- Ge₇S₂Se₂Te₃ [C2/m, no. 12]: PET-OMAD-S (machine-learned potential) bulk modulus B 51 GPa